First-principles data

| Crystal | Case | Functional | Remark | Vacuum level difference between the polar faces (positive minus negative) [eV] |
|---|---|---|---|---|
| freestanding (001)-oriented ZrO2 thin film 6 cation layers thick, cut from the ferroelectric orthorhombic Pca2_1 phase | polar axis [001], 1 HCl added to each side of the 27 Å² surface cell, positive and negative refer to the as-cut polarization | LDA on r²SCAN+rVV10 geometries | not checked against measurements; the film left that phase as it relaxed, and what it became depends on the search; sensitive to the arrangement of H | -0.25 |
| freestanding (001)-oriented HfO2 thin film 8 cation layers thick, cut from the ferroelectric orthorhombic Pca2_1 phase | polarization along c, 1 OH⁻ adsorbed on the positive surface and 1 H⁺ on the negative surface per 26 Å² cell | r²SCAN on r²SCAN+rVV10 geometries | not checked against measurements; sensitive to the arrangement of H | 0.28 |
| freestanding (101)-oriented Hf0.5Zr0.5O2 thin film 5 cation layers thick, cut from the ferroelectric orthorhombic Pca2_1 phase | P ∥ c, alternating Hf/Zr planes, unpassivated | HSE06 on r²SCAN+rVV10 geometries | not checked against measurements; it may have no barrier to the lower form; only metastable | -1.08 |
| 6-cation-layer free-standing (0001) slab of hexagonal wurtzite AlN (P63mc) | 2 H⁺ on the negative surface balanced by as many OH⁻ on the positive surface, adsorbed in a 33 Å² (2×2) cell | r²SCAN on r²SCAN+rVV10 geometries | not checked against measurements; unsure, as the film's gap is nearly or fully closed in r2SCAN+rVV10; sensitive to the arrangement of H | -3.11 |